Compound; Space group; System; Functional; Remark; Result; lab value
Ge₂SbGaTe₅; #156; Si dopant on a Sb site (Si_Sb), 1/4 substitution; DFT (LDA); -; density of states within about 0.4 eV of the Fermi level 0.356 states/eV per atom; -
Zr₂CSn MAX phase; #194; Ga dopant on a Sn site (Ga_Sn), Ga doping level: 25%; DFT-PBE; -; density of states within about 0.4 eV of the Fermi level 0.356 states/eV per atom; -
NbCr₂Ga; #40; -; DFT-PBEsol; -; density of states within about 0.4 eV of the Fermi level 0.878 states/eV per atom; -
Hf₅Nb₃C₈; #123; -; DFT-PBEsol; -; density of states within about 0.4 eV of the Fermi level 0.247 states/eV per atom; -
WGeSi; #8; Bi dopant on a Si site (Bi_Si) (next to 5 Ge and 5 W), 1/12 substitution; AM05; -; density of states within about 0.4 eV of the Fermi level 0.215 states/eV per atom; -
Al5BO; C2; -; DFT-PBEsol; -; "density of states within about 0.4 eV of the Fermi level 0.145 states/eV per atom; energy of mixing from B6O and Al6O in the R-3m structure 115.8 meV/atom"; -
YNi₄B; #191; -; DFT-r2SCAN; -; density of states within about 0.4 eV of the Fermi level 0.541 states/eV per atom; -
SnGe3; Fmm2; neutral Sn vacancy, 32-atom cell; DFT-PBE; -; density of states within about 0.4 eV of the Fermi level 0.233 states/eV per atom; -
CoNiAl₂; #123; Pt dopant on a Co site (Pt_Co), Pt doping level: 12.5%; DFT-PBE; -; density of states within about 0.4 eV of the Fermi level 0.551 states/eV per atom; -
CoFe; P4/mmm; neutral Fe vacancy, under -3.6% of biaxial strain in the (001) plane, 32-atom cell; DFT-PBEsol; -; "density of states within about 0.4 eV of the Fermi level 0.762 states/eV per atom; spin polarisation near the Fermi level -46.57 %; net spin moment of the cell 66.68 μB; largest spin moment on one atom 2.684 μB"; -
Zr₂As₃P; #6; neutral As-site vacancy (V_As) (site 5 of 6), 24-site supercell; DFT-PBE; -; density of states within about 0.4 eV of the Fermi level 0.313 states/eV per atom; -
Li₃Zr₂Ir₃B; #160; C dopant on a B site (C_B), 1/4 substitution; DFT-PBEsol; -; density of states within about 0.4 eV of the Fermi level 0.476 states/eV per atom; -
CuAlSe₂; #38; In dopant on an Al site (In_Al), 1/9 substitution; DFT (LDA); -; density of states within about 0.4 eV of the Fermi level 0.190 states/eV per atom; -
AuAl; #11; (010) facet, film 5.2 angstroms in thickness; DFT-PBE; -; density of states within about 0.4 eV of the Fermi level 0.317 states/eV per atom; -
CoAgCu; #156; -; DFT-PBEsol; not the ground state; "density of states within about 0.4 eV of the Fermi level 0.847 states/eV per atom; spin polarisation near the Fermi level -65.03 %; largest spin moment on one atom 1.702 μB"; -
Fe₃Pt₂Pd₃Ni₄; #10; Cu dopant on a Ni site (Cu_Ni) (next to 4 Fe, 2 Ni, 3 Pd and 3 Pt), Cu doping level: 12.5%; DFT-PBEsol; -; "density of states within about 0.4 eV of the Fermi level 0.919 states/eV per atom; spin polarisation near the Fermi level -52.23 %; net spin moment of the cell 26.98 μB; largest spin moment on one atom 3.106 μB"; -
D03-ordered Fe₃Al; -; -; r2SCAN+rVV10; -; "density of states within about 0.4 eV of the Fermi level 0.758 states/eV per atom; spin polarisation near the Fermi level -54.83 %; largest spin moment on one atom 2.634 μB"; ordered moment = 2.14 μB (for Fe, Fe I site)
Hf₂WTi₂C₅; #160; -; DFT-PBEsol; -; density of states within about 0.4 eV of the Fermi level 0.240 states/eV per atom; -
NbWS₃Te; #156; -; PBE+D3(BJ); doubtful; density of states within about 0.4 eV of the Fermi level 0.479 states/eV per atom; -
CoNiGeSi₃; #160; Pt dopant on a Ni site (Pt_Ni), 1/4 substitution; AM05; -; density of states within about 0.4 eV of the Fermi level 0.243 states/eV per atom; -
NbWS₂Te₂; #187; P dopant on a S site (P_S), P doping level: 12.5%; DFT (LDA); doubtful: the cells may differ in a second way, such as a distortion that only some of them made, so their differences needn't come from the stated change; density of states within about 0.4 eV of the Fermi level 0.537 states/eV per atom; -
Nb₄CP₃; #156; S dopant on a P site (S_P) (site 3 of 6), S doping level: 16.7%; DFT-PBEsol; -; density of states within about 0.4 eV of the Fermi level 0.503 states/eV per atom; -
Cu₄SiGeO₈; #119; -; DFT-r2SCAN; -; density of states within about 0.4 eV of the Fermi level 0.505 states/eV per atom; -
YAg2Au2In; Imm2; -; DFT (LDA); -; density of states within about 0.4 eV of the Fermi level 0.178 states/eV per atom; -
TaNbAl₆; #123; Zn dopant on an Al site (Zn_Al) (next to 8 Al and 4 Ta), Zn doping level: 16.7%; DFT-PBEsol; -; density of states within about 0.4 eV of the Fermi level 0.303 states/eV per atom; -
NbWO4; Cmmm; neutral Nb-on-W antisite, 24-atom cell; RPBE; -; density of states within about 0.4 eV of the Fermi level 0.426 states/eV per atom; -
HgIn₂; #139; -; PW91; -; density of states within about 0.4 eV of the Fermi level 0.433 states/eV per atom; -
Si₄Ge₃C; #215; neutral C-site vacancy (V_C), 32-site supercell; DFT-PBE; -; density of states within about 0.4 eV of the Fermi level 0.222 states/eV per atom; -
InMn₂AlGe₂; #99; Si dopant on a Ge site (Si_Ge) (next to 1 Al, 4 In and 4 Mn), Si doping level: 12.5%; DFT (LDA); -; "density of states within about 0.4 eV of the Fermi level 0.622 states/eV per atom; spin polarisation near the Fermi level -17.99 %; net spin moment of the cell 16.35 μB; largest spin moment on one atom 2.202 μB"; -
WC-type NbN; #187; -; DFT-r2SCAN; -; density of states within about 0.4 eV of the Fermi level 0.098 states/eV per atom; -
NbWS₂Se₂; #187; -; TPSS; -; density of states within about 0.4 eV of the Fermi level 0.397 states/eV per atom; -
ZrSnS₂Se₂; #6; -; DFT (LDA); doubtful; density of states within about 0.4 eV of the Fermi level 0.198 states/eV per atom; -